Calculated properties

crystal & space group & system & method & remark & result \\
\hline
sulvanite-type copper tantalum sulfide & P$\bar{4}$3m, No. 215 & substitutional iodine impurity at the sulfur site (IS), site fraction 1/16 & r²SCAN & - & total spin magnetic moment of the cell 1 μ_B; largest atomic spin magnetic moment 0.427 μ_B \\
Ga$_{2}$TeSe & P3m1, No. 156 & two-dimensional (2D) nanosheet, 1L & r²SCAN & doubtful & electron affinity (EA) 4.0 eV \\
CoW$_{2}$B$_{2}$ & Immm, No. 71 & (100) surface plane, 7.9-Å-thick slab & GGA-PBEsol & - & mean NN distance 2.055 Å; vertical distance between the film's topmost and bottommost nuclei 6.315 Å; min. internuclear distance 1.643 Å \\
SnGeSe$_{4}$ & C2/m, No. 12 & - & r²SCAN & doubtful: the gap is so narrow that the bands may be inverted & electron band mass 0.27 m0 \\
AlGaTlP$_{3}$ & Imm2, No. 44 & (010) surface plane, 6.0-Å-thick slab & vdW-DF-cx & - & electron affinity (EA) 4.9 eV \\
niobium(II) oxide & Pm$\bar{3}$m, No. 221 & neutral hydrogen interstitial defect (H$_{i}$), 24 atoms per supercell & GGA-PBE & - & density of states within about 0.4 eV of the Fermi energy 0.365 states/eV per atom \\
CuAu$_{2}$ & P$\bar{3}$m1, No. 164 & - & GGA-PBE & - & density of states within about 0.2 eV of the Fermi energy 0.292 states/eV per atom; mean magnitude of the group velocity on the Fermi surface 11.31 10⁵ m/s \\
HgCdTe$_{2}$ & P3m1, No. 156 & neutral tellurium vacancy (VTe) (next to 1 Cd and 3 Hg), 36-atom supercell, referenced to the pure elements & PET-OMat-S (machine-learned potential) & - & formation enthalpy 2.0 eV \\